First-principles data

ordered PbGe0.25Sn0.75 in Cmm2 (under uniaxial strain of +2.4% in the [001] direction) was studied in LDA, where its DOS near EF (about ±0.2 eV) equals 0.192 states/eV per atom, its energy difference ΔE with respect to the unstrained lattice equals 1.917 meV/atom and its σ_uniaxial (tensile > 0) equals 0.701 GPa.
CoB in P-6m2 (on the lattice of RuB) was studied in optB88-vdW, where its DOS near EF (about ±0.2 eV) equals 0.759 states/eV per atom, its avg. Fermi velocity vF equals 2.429 10⁵ m/s, its spin polarization around the Fermi energy equals -19.40 % and its largest single-site spin moment (m_max) equals 0.343 μ_B.
Sc4AuCu3 in P4/mmm (same cell size and shape as Sc4AuZn3) was studied in PBEsol, where its DOS near EF (about ±0.2 eV) equals 0.727 states/eV per atom.
Within rSCAN, TaAgCo2 in P4/mmm (remark: doubtful: the average over energy may be far from the value at the Fermi level itself, and can even change the other way) is found to have a DOS near EF (about ±0.2 eV) of 0.374 states/eV per atom.
TaMoVCrC2 in P4mm was studied in MS2, where its DOS near EF (about ±0.2 eV) equals 0.506 states/eV per atom.
Mg2AuIn in P4/mmm was studied in LDA, where its DOS near EF (about ±0.2 eV) equals 0.317 states/eV per atom and its avg. Fermi velocity vF equals 12.09 10⁵ m/s.
Al3PN2 in P3m1 was studied in r2SCAN, where its DOS near EF (about ±0.2 eV) equals 0.084 states/eV per atom.
Sc4S in R-3m (P = 0.5 GPa) was studied in LDA, where its DOS near EF (about ±0.2 eV) equals 1.304 states/eV per atom.
Within MS0, Ru2CoAl3 in P4/mmm is found to have a DOS near EF (about ±0.2 eV) of 0.582 states/eV per atom.
Within BEEF-vdW, Ta2WVC4 in Amm2 is found to have a DOS near EF (about ±0.2 eV) of 0.732 states/eV per atom.
Mg2Y3Sc in P4/mmm (under uniaxial strain of -1.5% in the [100] direction) was studied in PBEsol, where its DOS near EF (about ±0.2 eV) equals 1.433 states/eV per atom, its energy difference ΔE with respect to the unstrained lattice equals 0.485 meV/atom and its σ_uniaxial (tensile > 0) equals -0.461 GPa.
Within PBEsol, NiAu2Si in I4/mmm is found to have a DOS near EF (about ±0.2 eV) of 0.554 states/eV per atom and an avg. Fermi velocity vF of 5.406 10⁵ m/s.
Within LDA, CrMn2Ni in P4/mmm (+0.75% uniaxial strain along [100]) (remark: doubtful) is found to have a DOS near EF (about ±0.2 eV) of 1.105 states/eV per atom, an avg. Fermi velocity vF of 1.938 10⁵ m/s, a spin polarization around the Fermi energy of -15.41 % and a largest single-site spin moment (m_max) of 2.807 μ_B.
Within vdW-DF, alpha-Ti in P63/mmc (+2.4% biaxial strain in the (10-10) plane) is found to have a DOS near EF (about ±0.2 eV) of 1.276 states/eV per atom, an avg. Fermi velocity vF of 2.506 10⁵ m/s, an energy difference ΔE with respect to the unstrained lattice of 11.33 meV/atom and an average in-plane normal stress (+ tensile, − compressive) of 4.016 GPa.
Within PBEsol, CaPd5Si in P4/mmm is found to have a DOS near EF (about ±0.2 eV) of 0.336 states/eV per atom, a Voigt–Reuss–Hill shear modulus of 49.73 GPa, an E_Hill of 133.4 GPa, a second-order elastic constant C11 of 190.5 GPa, a second-order elastic constant C12 of 131.4 GPa and a second-order elastic constant C13 of 105.7 GPa.
Within r2SCAN, MgZr3 in I4/mmm (-0.75% (001) biaxial strain) (remark: doubtful: the average over energy may be far from the value at the Fermi level itself, and can even change the other way) is found to have a DOS near EF (about ±0.2 eV) of 0.773 states/eV per atom.
BaSrCu3O5 in Amm2 was studied in AM05, where its DOS near EF (about ±0.2 eV) equals 0.334 states/eV per atom.
Within LDA, VGeBi in I4mm is found to have a DOS near EF (about ±0.2 eV) of 0.807 states/eV per atom and an avg. Fermi velocity vF of 3.866 10⁵ m/s.
Ti2ZnGa3 in R-3m (same cell size and shape as Zr2ZnGa3) was studied in r2SCAN+SOC, where its DOS near EF (about ±0.2 eV) equals 0.618 states/eV per atom.
CoZn3 in I4/mmm (same cell size and shape as CoPt3) was studied in optB86b-vdW, where its DOS near EF (about ±0.2 eV) equals 0.803 states/eV per atom, its avg. Fermi velocity vF equals 3.190 10⁵ m/s, its spin polarization around the Fermi energy equals -46.07 % and its largest single-site spin moment (m_max) equals 0.844 μ_B.
Mo3Al5 in Fmm2 was studied in AM05, where its DOS near EF (about ±0.2 eV) equals 0.633 states/eV per atom.
Within vdW-DF3-opt1, HfZrSe2Te2 in P-3m1 is found to have a DOS near EF (about ±0.2 eV) of 0.264 states/eV per atom.
Within AM05, V2Ru3Zn in P4/mmm is found to have a DOS near EF (about ±0.2 eV) of 0.662 states/eV per atom.
SrGaSi in Pmmm was studied in PBEsol, where its DOS near EF (about ±0.2 eV) equals 0.387 states/eV per atom, its Voigt–Reuss–Hill shear modulus equals 44.31 GPa, its E_Hill equals 105.9 GPa, its free-carrier plasma energy averaged over all directions equals 3.936 eV, its ρ × λ (directional average) equals 19.87 10⁻¹⁶ Ω m² and its Poisson's ratio (Voigt–Reuss–Hill average) equals 0.195.
Ti3MoSi2 in Fmm2 (+2% uniaxial strain along [010]) was studied in r2SCAN+SOC, where its DOS near EF (about ±0.2 eV) equals 0.750 states/eV per atom, its energy difference ΔE with respect to the unstrained lattice equals 5.393 meV/atom and its σ_uniaxial (tensile > 0) equals 5.613 GPa.
Within vdW-DF-cx, ScZrNi2 in Amm2 is found to have a DOS near EF (about ±0.2 eV) of 0.722 states/eV per atom and an avg. Fermi velocity vF of 3.176 10⁵ m/s.
Within WC, RhPt2Sn in P4/mmm is found to have a DOS near EF (about ±0.2 eV) of 0.637 states/eV per atom and an avg. Fermi velocity vF of 3.008 10⁵ m/s.
Within rev-vdW-DF2, WRuCoNi in Pmmm (+3% (001) biaxial strain) is found to have a DOS near EF (about ±0.2 eV) of 0.867 states/eV per atom, an avg. Fermi velocity vF of 2.529 10⁵ m/s, a spin polarization around the Fermi energy of -29.06 % and a largest single-site spin moment (m_max) of 0.526 μ_B.
Ti3S3Se2Te in P3m1 (same cell size and shape as Mo3S3Se2Te) was studied in HSE06+D3(BJ), where its DOS near EF (about ±0.2 eV) equals 0.355 states/eV per atom.
Within r2SCAN, AuGa5 in P-62m is found to have a DOS near EF (about ±0.2 eV) of 0.333 states/eV per atom.
Y2MgAl in P4/mmm was studied in r2SCAN, where its DOS near EF (about ±0.2 eV) equals 0.556 states/eV per atom, its avg. Fermi velocity vF equals 3.504 10⁵ m/s, its free-carrier plasma energy averaged over all directions equals 3.020 eV, its unscreened plasma energy in the basal plane equals 3.001 eV, its Drude plasma frequency for light polarized along c equals 3.057 eV and its ρ × λ (directional average) equals 24.47 10⁻¹⁶ Ω m².
Ti2Ag in I4/mmm was studied in optB88-vdW, where its DOS near EF (about ±0.2 eV) equals 0.820 states/eV per atom and its avg. Fermi velocity vF equals 3.042 10⁵ m/s.